sample 9 of the Si/amorphous Ti$_{0.50}$Si$_{0.50}$ junction with Si replaced by Sb at site 5 of the film (neighbour shell of 7 Ti and 1 Si) by r2SCAN (VASP, relaxed) => segregation energy relative to the bulk -0.546 eV, change in electron Schottky barrier height -0.0399 eV, V$_{doped}$ − V$_{undoped}$ 3.96 Å3